{"compound": "LaLuTe6", "system": "sheet", "method": "PBE", "mean distance to the nearest neighbour [Å]": 3.109, "height between the outermost atoms [Å]": 9.329, "lattice constant a [Å]": 6.173, "lattice constant b [Å]": 6.175, "mean distance from La to its 9 nearest neighbours [Å]": 3.311, "mean distance from Lu to its 9 nearest neighbours [Å]": 3.278}
{"compound": "MnCo(11-20) surface", "space_group": "P-6m2, no. 187", "system": "4.9 Å film", "method": "r²SCAN", "remark": "doubtful", "work function [eV]": 4.21}
{"compound": "TeSe2", "space_group": "C2, no. 5", "method": "PBE", "highest zone-centre vibration of the computed cell [cm⁻¹]": 196.0}
{"compound": "C", "space_group": "R-3m", "system": "sheet, 3 layers", "method": "rev-vdW-DF2", "cleavage energy [J/m²]": 0.36}